Calculations on a free-standing 2D crystal of 3R-tungsten disulfide (R3m, #160) (thickness of 3 layers) with rev-vdW-DF2 (remark: doubtful) yield an electron affinity of 4.07 eV.